Computed values

We ran DFT (LDA) on CoAsS3 in No. 12 and found that its computed band gap is 0.00 eV. When Sr2PtNiO6 in No. 148 (-0.5% equibiaxial strain in (11-20)) is calculated with DFT (r2SCAN), the atomic volume is 11.7 Å^3/atom. When PdCuSn4 in No. 123 (uniaxial strain ∥ [001]: +0.75%) is calculated with DFT-PBEsol, the atomic volume is 22.0 Å^3/atom. When Zr3MoSe6 in No. 148 is calculated with PBEsol+DMFT, the largest screened d-shell local moment in the paramagnetic phase is 1.449 Bohr magnetons and the instantaneous d-shell moment (maximum over sites) is 2.137 Bohr magnetons. We ran hybrid DFT (HSE06) on YBiIn2O6 in No. 187 and found that its formation energy is -2.02 eV per atom. When ScCoGa5 in No. 123 is calculated with DFT (LDA), the atomic volume is 15.0 Å^3/atom. We ran SG4 on LaAg2Cd2 in I4/mmm and found that its formation energy is -0.14 eV per atom. When MgLaPd4In2 in No. 166 is calculated with MACE-MPA-0 (machine-learned potential) (remark: without LO-TO splitting), the highest optical phonon frequency at Γ is 253 cm^-1.